Calculations on Co3Cu (P3m1) with SCAN+rVV10 yield a density of states within about 0.4 eV of the Fermi level of 0.674 states/eV per atom, a spin polarisation near the Fermi level of -59.87 % and a largest spin moment on one atom of 1.805 μB.
With r2SCAN meta-GGA, we obtain for a neutral missing Pd atom (site 3 of 3) in Ba2ScPd4Sn3 (P-4m2) (simulation box of 30 atoms) a density of states within about 0.4 eV of the Fermi level of 0.615 states/eV per atom.
Calculations on a neutral missing Cu atom (site 1 of 4) in RhPt2Cu8 (C2/m) (simulation box of 33 atoms) with r2SCAN meta-GGA yield a density of states within about 0.4 eV of the Fermi level of 0.547 states/eV per atom.
With DFT-LDA, we obtain for a neutral Pd self-interstitial in PdNi3Se6 (R3) (simulation box of 30 atoms) a density of states within about 0.4 eV of the Fermi level of 0.600 states/eV per atom.
With MGGAC, we obtain for neutral antisite Al on the Ni sublattice in Pt3NiAl5 (P3m1) (simulation box of 36 atoms) a density of states within about 0.4 eV of the Fermi level of 0.442 states/eV per atom.
With HSE06 hybrid DFT, we obtain for Cd on the In site (3-fold site) in In2S (R-3m) (1-in-16 replacement) a density of states within about 0.4 eV of the Fermi level of 0.243 states/eV per atom.
Calculations on neutral antisite Sb on the Y sublattice (next to 3 Sb and 3 Te) in Y8Sb3PTe4 (R-3m) (simulation box of 32 atoms) with r2SCAN+D3(BJ)+SOC yield a density of states within about 0.4 eV of the Fermi level of 0.394 states/eV per atom.
Calculations on FeZnSn2O6 (R3) with DFT (PBEsol) yield a density of states within about 0.4 eV of the Fermi level of 0.368 states/eV per atom, a spin polarisation near the Fermi level of -94.85 % and a largest spin moment on one atom of 3.531 μB.
Calculations on Co substituting for Cu in FeCu2Al4 (I4/mmm) (10% Co) with r2SCAN meta-GGA yield a density of states within about 0.4 eV of the Fermi level of 0.485 states/eV per atom.
With HSE06 hybrid DFT, we obtain for a neutral missing Pd atom in Ti4Pd4Zn (I4/mmm) (simulation box of 27 atoms) a density of states within about 0.4 eV of the Fermi level of 0.573 states/eV per atom.
With DFT-LDA, we obtain for Li substituting for Ga in IrPdCuGa (F-43m) (1 in 8) a density of states within about 0.4 eV of the Fermi level of 0.569 states/eV per atom.
With DFT (PBEsol), we obtain for neutral antisite Hf on the Nb sublattice (site 1 of 3) in Hf2Ti3Nb3C4 (P3m1) (simulation box of 48 atoms) a density of states within about 0.4 eV of the Fermi level of 0.652 states/eV per atom.
Calculations on Pt4PdAu (P4/mmm) with DFT (PBEsol) yield a density of states within about 0.4 eV of the Fermi level of 1.312 states/eV per atom.
With DFT (PBEsol), we obtain for Co substituting for Ni in Ti5Ni4P4 (P-1) (1 in 8) (remark: doubtful: it relaxed to a cell whose proportions differ from the given one's by over 8%) a density of states within about 0.4 eV of the Fermi level of 0.697 states/eV per atom.
With SOGGA, we obtain for beta-NiAl a density of states within about 0.4 eV of the Fermi level of 0.448 states/eV per atom.
With HSE06 hybrid DFT, we obtain for La6CoZn2 (P-62m) a density of states within about 0.4 eV of the Fermi level of 0.978 states/eV per atom.